Q: What does r²SCAN+rVV10 give for the reaction O(surface) + 2 HBr(g) → 2 Br(surface) + H2O(g) on initially bare bixbyite In2O3(111), after replacing 1.7 O per nm² by 2 Br each (1.78 nm² cell) (remark: not checked against measurements)?
A: The average reaction energy from zero to this coverage is -3.40 eV and the incremental reaction energy, averaged from 0.6 per nm² up to this coverage is -3.28 eV.

Task: estimate the rev-vdW-DF2 result for CH₃CCH* → CH₃CC* + H* on Ru(0001).
Answer: breaking C-H bond distance at the TS 1.59 Å, magnitude of the imaginary frequency at the transition state in the rigid-slab approximation 908 cm^-1, net Bader charge of the adsorbate at the transition state -0.64 e and ZPE correction to the forward barrier -0.13 eV

Q: What does harmonic transition-state theory on r²SCAN+rVV10//rev-vdW-DF2 give for the surface reaction MoF₆(ads) + SiH₃(ads) → MoF₅(ads) + SiH₃F(ads) on Mo(110) (remark: the same calculation in rev-vdW-DF2 missed its lab check on barriers; an adsorbed state has a lower form, perhaps behind a barrier; only an estimate, as no saddle converged)?
A: The log10 k_fwd (s⁻¹ per site, unit coverages) at 200 °C is -0.2, the log10 k_fwd (s⁻¹ per site, unit coverages) at 300 °C is 2.0 and the log10 k_fwd (s⁻¹ per site, unit coverages) at 400 °C is 3.6.

Q: What does ωB97M-V//ωB97X-D3(BJ) give for gaseous RuFCl2⁺ (triplet, cation of: dichlorofluororuthenium) (remark: a ground state's spin is unsure)?
A: The relative electronic energy of the quintet state (triplet = 0) is 0.11 eV.